{"formula": "orthorhombic RbSr2BiO5", "sg": "No. 71", "xc": "r²SCAN", "calculated band gap [eV]": 1.8}
{"formula": "tetragonal ordered Pt3Al0.5Ga0.5", "sg": "No. 121", "xc": "HSE06", "calculated band gap [eV]": 0.0}
{"formula": "LaPb", "sg": "I41/amd", "case": "(001) surface, 11.0 Å film", "xc": "HSE06", "calculated band gap [eV]": 0.0}
{"formula": "tetragonal LaRuCoB2", "sg": "No. 119", "case": "(100) facet, thickness t = 7.5 Å", "xc": "HSE06", "calculated band gap [eV]": 0.0}
{"formula": "CaGe3", "case": "(101) film, thickness ~13 Å, Si replacing the outermost Ge atoms", "xc": "HSE06", "calculated band gap [eV]": 0.0}
{"formula": "tetragonal HfTi2C2N", "sg": "No. 107", "case": "(110) facet, thickness t = 8.8 Å", "xc": "HSE06", "calculated band gap [eV]": 0.0}
{"formula": "Al5Si", "sg": "P-62m", "case": "(10-10) surface, 4.2 Å film", "xc": "HSE12s", "calculated band gap [eV]": 0.0}
{"formula": "VWRu", "case": "(100) film, about 8 Å thick, with Os for the outermost Ru", "xc": "rev-vdW-DF2", "calculated band gap [eV]": 0.0}